First-principles data

Q: What does r2SCAN meta-GGA give for Rb<sub>2</sub>WO<sub>2</sub>F<sub>4</sub> (Cm) (temperature: 300)?
A: The c-axis lattice thermal conductivity at 300 K from the Boltzmann transport equation with r2SCAN is 0.63 W m-1 K-1.

Task: estimate the r2SCAN meta-GGA result for Zn<sub>2</sub>GeSe<sub>4</sub> (I-42m) (temperature: 300).
Answer: c-axis lattice thermal conductivity at 300 K from the Boltzmann transport equation with r2SCAN 9.58 W m-1 K-1

Q: What does r2SCAN meta-GGA give for GaAl<sub>4</sub>As<sub>5</sub> (R3m) (temperature: 300)?
A: The c-axis lattice thermal conductivity at 300 K from the Boltzmann transport equation with r2SCAN is 28.64 W m-1 K-1.

Q: What does r2SCAN meta-GGA give for PdPt<sub>2</sub>S<sub>3</sub> (Pmmm) (temperature: 300)?
A: The c-axis lattice thermal conductivity at 300 K from the Boltzmann transport equation with r2SCAN is 29.48 W m-1 K-1.

Q: What does r²SCAN+rVV10 give for Na<sub>2</sub>InAlGe<sub>4</sub> (Cc) (temperature: 300)?
A: The c-axis lattice thermal conductivity at 300 K from the Boltzmann transport equation with r2SCAN is 0.95 W m-1 K-1.

Task: estimate the r²SCAN+rVV10 result for AuSbTe (C2/c) (temperature: 300).
Answer: c-axis lattice thermal conductivity at 300 K from the Boltzmann transport equation with r2SCAN 2.86 W m-1 K-1

Task: estimate the r²SCAN+rVV10 result for ZnBe<sub>4</sub>Te<sub>5</sub> (R3m) (temperature: 300).
Answer: c-axis lattice thermal conductivity at 300 K from the Boltzmann transport equation with r2SCAN 15.87 W m-1 K-1

Task: estimate the r2SCAN meta-GGA result for CuHgZnGaTe4 (I-4) (temperature: 300).
Answer: c-axis lattice thermal conductivity at 300 K from the Boltzmann transport equation with r2SCAN 2.33 W m-1 K-1

Q: What does r2SCAN meta-GGA give for Al<sub>2</sub>Nb<sub>6</sub>O<sub>11</sub> (P-3m1) (temperature: 300, grain: 50)?
A: The c-axis lattice thermal conductivity at 300 K from the Boltzmann transport equation with r2SCAN is 17.78 W m-1 K-1 and the r2SCAN lattice thermal conductivity for 50 nm grains normalized to the bulk value at 300 K is 29 %.

As measured, GaN (P63mc) has a thermal conductivity of 2 W/(cm K) (single crystal, 1e+18 carriers per cm³, along c, 298 K, n-type, laser flash).
Q: What does r2SCAN meta-GGA give for zincblende gallium(III) nitride (F-43m) (temperature: 300, grain: 20)?
A: The c-axis lattice thermal conductivity at 300 K from the Boltzmann transport equation with r2SCAN is 223.97 W m-1 K-1.

Task: estimate the r2SCAN meta-GGA result for NaGa<sub>3</sub>N<sub>3</sub>H (P3m1) (temperature: 300).
Answer: c-axis lattice thermal conductivity at 300 K from the Boltzmann transport equation with r2SCAN 7.47 W m-1 K-1

Q: What does r²SCAN+rVV10 give for AlSiS (R-3m) (temperature: 300)?
A: The c-axis lattice thermal conductivity at 300 K from the Boltzmann transport equation with r2SCAN is 3.27 W m-1 K-1.

Task: estimate the r2SCAN meta-GGA result for zincospiroffite (Zn<sub>2</sub>Te<sub>3</sub>O<sub>8</sub>) (temperature: 300).
Answer: c-axis lattice thermal conductivity at 300 K from the Boltzmann transport equation with r2SCAN 1.97 W m-1 K-1

Experimentally, CdSe (P63mc) has a thermal conductivity of 6.9 W/(m K) (hexagonal, point group 6mm, single crystal, along c, 293 K).
Task: estimate the r2SCAN meta-GGA result for hexagonal cadmium(II) selenide (temperature: 300).
Answer: c-axis lattice thermal conductivity at 300 K from the Boltzmann transport equation with r2SCAN 7.29 W m-1 K-1

Q: What does r2SCAN meta-GGA give for spinel magnesium orthogermanate (temperature: 300, grain: 20)?
A: The c-axis lattice thermal conductivity at 300 K from the Boltzmann transport equation with r2SCAN is 33.72 W m-1 K-1.

Task: estimate the r2SCAN meta-GGA result for Pd<sub>3</sub>GeO<sub>8</sub> (R-3m) (temperature: 300).
Answer: c-axis lattice thermal conductivity at 300 K from the Boltzmann transport equation with r2SCAN 55.52 W m-1 K-1 and increase in κ<sub>L</sub> from natural abundance to isotopically pure at 300 K in r2SCAN 7.3 %